Simulation summary

baddeleyite (zirconium oxide), defect pair of titanium replacing zirconium and silicon replacing zirconium, charge -1, spin 1/2, about C1 symmetry, nucleus: O with 1 Ti at 2.01 Å and 2 Zr at 2.08 to 2.12 Å, 2.01 Å from the atom with the most spin by r2SCAN on HSE06 geometries (remark: in a test radical the isotropic part was over 25% off the all-electron value) → isotropic ¹⁷O hyperfine coupling a 2.89 MHz, axial ¹⁷O hyperfine coupling b (A∥ = a + 2b) -2.11 MHz